## V_O–2F complex near the interface of m-HfO2(001) on a-SiO2, 5.9 Å into the monoclinic HfO2 from interface 1
DFT (r2SCAN) results
remark: one site in one model; one charge is only metastable; its depth differs with its charge; the same calculation in HSE06 missed its lab check
trap level Et(0/-1) above EV of monoclinic HfO2: 4.75 eV
trap level Et(-1/-2) above EV of monoclinic HfO2: 4.79 eV